[r²SCAN] half-Heusler LiMgSb (F-43m): formation energy = -0.49 eV per atom
[r²SCAN] PdIn (Pm-3m), (111) surface: surface energy = 1.01 J/m²
[r²SCAN] Bi2In3O8 (C2/m): formation energy = -1.47 eV per atom
[r2SCAN+rVV10] Ni3Se8 (R-3) (remark: the magnetic order is undecided): largest atomic moment = 0.99 μB, magnetisation = 0.05 T, size of the spin polarisation at Fermi level = 42 %, lead of parallel spins over the best other order = -47 meV per magnetic atom
[r²SCAN] TiMo5 (C2/m) (remark: 57% if the elements aren't told apart): share of the equilibrium shape on its main form of face = 20 %
[r2SCAN+U] GaV3O8 (Cm): free energy of adsorbed OH = 0.06 eV, overpotential of oxygen evolution = 1.47 V, free energy of the step from OH to O = 0.74 eV, distance from 1.6 eV of the free energy of the step from OH to O = 0.86 eV
[r2SCAN+rVV10] Bi3InS6 (P2_1/m): volume = 25.4 Å³ per atom
[r²SCAN] SrTiTeO6 (P312): volume = 13.9 Å³ per atom
[r2SCAN+rVV10] (001)-oriented zinc thiogallate surface (P-42m): surface energy = 0.75 J/m²
[r²SCAN] Lu2ZrO5 (Cmcm): formation energy = -3.78 eV per atom
[the study of adsorption in HSE06 (starting from r2SCAN's structures)] (0001)-oriented C14 Laves phase KAu2 surface (P6_3/mmc): adsorption energy of H by HSE06 = -0.40 eV
[r2SCAN, against HSE06's band edges] 3C-silicon carbide, vanadium at the Si position: defect's donor level, below the conduction-band bottom = 0.83 eV, defect's deepest level, from the nearer band edge = 0.83 eV
[r2SCAN+D4] leiteite zinc metaarsenite: shear modulus = 21 GPa, Young's modulus = 53 GPa
[r²SCAN] Sr3Pd2 (R-3): formation energy = -0.54 eV per atom
[r2SCAN+rVV10] (102)-oriented ordered AgCd0.5Zn0.5 surface (P4/mmm): work function = 4.64 eV
[r²SCAN] (100)-oriented D03 Fe3Ga surface: surface energy = 2.07 J/m²